| compound | space group | case | method | result |
|---|---|---|---|---|
| monoclinic AlAu8Pd2 | No. 12 | - | r2SCAN meta-GGA | lattice parameter a 14.47 Å; lattice constant b 4.126 Å; c-axis lattice parameter 6.418 Å; mass density 16.41 g/cm^3; avg. NN distance r_NN 2.804 Å; lattice angle β of the conventional cell 106.5 degrees |
| K4LiAg3Se4 | I-42m | - | DFT (PBEsol) | ΔE_f -0.80 eV atom⁻¹ |
| D022 Pt3V | No. 139 | arsenic on the platinum site (As_Pt) (site 2 of 2), site fraction 1/24 | r2SCAN meta-GGA | lattice parameter a 3.854 Å; c-axis lattice parameter 7.971 Å; ⟨d_NN⟩ (dopant site, 12-fold coordination) 2.769 Å; lattice volume change on a per-atom basis 0.531 % |
| tetragonal AlPd5Zn4 | No. 123 | (101) surface plane, t_film = 9.0 Å | DFT (PBEsol) | specific surface energy 1.82 J/m² |